DFT results

formula; symmetry; system; functional; unit cell dimension a [angstrom]; unit cell dimension b [angstrom]; c lattice constant [angstrom]; calculated density [g/cm³]; mean distance to the closest neighbouring atom [angstrom]
Ta2MoGe2Si4; C2; 6 GPa; r2SCAN meta-GGA; 4.719; 8.263; 6.549; 9.305; 2.543